Computed values

With GAM, we obtain for ZrTiAs2 [P63mc] a mean density of states in a window of roughly ±0.2 eV centred on EF of 0.384 states/eV per atom.